Q: What does r2SCAN meta-GGA give for MgSc2La (space group No. 99)?
A: The N(E_F) is 0.85 per eV per atom.

Task: estimate the r2SCAN meta-GGA result for Ce6CO5 (space group No. 12).
Answer: N(E_F) 0.88 per eV per atom